Computed values

Within r2SCAN+rVV10, the reaction C4H9S* + H2 → BuSH + H* at a full inhibitor layer of butanethiol (bound by BuSH + OH* → C4H9S* + H2O; 5.6 per nm²) on model native oxide of Cu: Cu₂O(100), bridging OH coverage 5.6 per nm² (1.43 nm² cell) is found to have a H-S distance at the transition state (a bond that the reaction forms) of 1.59 Å, a H-Cu distance at the transition state (a bond that the reaction forms) of 1.48 Å, a H-H distance at the transition state (a bond that the reaction breaks) of 1.23 Å, a S-Cu distance at the transition state (a bond that the reaction breaks, shorter of two) of 2.16 Å, a S-Cu distance at the transition state (a bond that the reaction breaks, longer of two) of 3.33 Å and a lower bound on the transition state's imaginary frequency of 499 cm-1.